compound, space group, system, method, result
zincblende magnesium telluride, -, -, "PBEsol, with the gap widened to HSE06's", electronic permittivity with the gap widened to HSE06's 4.9; static permittivity with the gap widened to HSE06's 7.4
KO5TaTi, #62, -, r2SCANh, computed band gap 4.52 eV
Ba2H10Mg3, #12, -, r2SCAN+rVV10, density 3.16 g/cm³; energy above competing phases -2 meV/atom; cohesive energy 2.71 eV/atom
Ag2BeGeTe4, I-4, -, r2SCAN+rVV10, shear modulus 19 GPa; Young's modulus 51 GPa
VO, Pmmn, -, "r2SCAN+U with independent particles and r2SCAN+U's gap, at long wavelengths", long-wave birefringence by independent particles 0.116; long-wave refractive index by independent particles 2.41
Cu2S2SiTe2Zn, #1, temperature: 300, r2SCAN+rVV10, lattice thermal conductivity along c at 300 K by the Boltzmann equation in r2SCAN 5.92 W/(m K)
SbSiTe3, #148, -, r2SCAN+D4, bulk modulus 23 GPa
zircon-type gadolinium vanadate, -, -, r2SCAN, shear modulus 49 GPa; Young's modulus 130 GPa